DFT results

compound	space group	method	total magnetic moment per atom [μ_B/atom]
La3PbN	Pm-3m	PBE	0.00
CsYMgCl6	P312	r2SCAN	0.00